With r2SCAN+rVV10, we obtain for the band of the antisymmetric C-H stretch of CH3 bonded to C (12 modes per cell) at the reacting site after the step O-H* + Mo(NtBu)2(NMe2)2 → O-Mo(NtBu)2(NMe2)* + HNMe2 on (101)-oriented alpha-cristobalite SiO2 with 4.9 Q3 Si-OH surface sites per nm² (A_cell = 1.6 nm²) (remark: such values missed their lab check in r2SCAN+rVV10; the product may have lower forms) a lower end of the band's harmonic frequency range of 3087 cm^-1, a position of the band's highest-lying mode in the harmonic approximation of 3127 cm^-1, a harmonic wavenumber ν̃ probed by a surface-normal electric field of 3104 cm^-1 and a harmonic IR band position for light polarized parallel to the surface of 3099 cm^-1.